DFT results

At the r2SCAN+rVV10, against HSE06's band edges level, interstitial H in CuSnI3 [R-3] shows an acceptor level position above E_v of 1.33 eV, an energy separation between the deepest defect level and the nearest band edge of 1.33 eV and a formation energy of interstitial H⁺ with the Fermi level at the valence band maximum of 0.64 eV.
According to r2SCAN, against HSE06's band edges, the point defect Pb_{Bi} in Bi₂MgO₄ [P4₂/mbc] has an acceptor level position above E_v of 1.09 eV, an energy separation between the deepest defect level and the nearest band edge of 1.09 eV and a classical capture barrier of 0.53 eV.
According to r2SCAN, against HSE06's band edges, the point defect Zn_{Ga} in KNa₃Ga₄O₈ [P-4] has an acceptor level position above E_v of 2.08 eV and an energy separation between the deepest defect level and the nearest band edge of 2.08 eV.
At the r2SCAN+rVV10, against HSE06's band edges level, the point defect Li_{Zn} in Zn₂AsBr [Pna2₁] shows an acceptor level position above E_v of 0.95 eV and an energy separation between the deepest defect level and the nearest band edge of 0.95 eV.
According to r2SCAN, against HSE06's band edges, the point defect V_{K} in KPdNb₃O₉ [Pnc2] has an acceptor level position above E_v of 0.52 eV and an energy separation between the deepest defect level and the nearest band edge of 0.52 eV.
At the r2SCAN, against HSE06's band edges level, the point defect Na_{Cd} in HgCd₂SiO₅ [P4/nmm] shows an acceptor level position above E_v of 0.68 eV and an energy separation between the deepest defect level and the nearest band edge of 0.68 eV.
According to r2SCAN+rVV10, against HSE06's band edges, the point defect Sb_{Te} in AlTe [C2/m] has an acceptor level position above E_v of 0.67 eV, an energy separation between the deepest defect level and the nearest band edge of 0.67 eV, an acceptor-related emission peak energy of 1.34 eV and a classical capture barrier of 3.05 eV.
At the r2SCAN+rVV10, against HSE06's band edges level, the point defect P_{S} in Li₂Mg₂Hg₃Al₂S₉ [Cm] shows an acceptor level position above E_v of 1.43 eV, an energy separation between the deepest defect level and the nearest band edge of 1.43 eV, an acceptor-related emission peak energy of 0.86 eV and a classical capture barrier of 0.31 eV.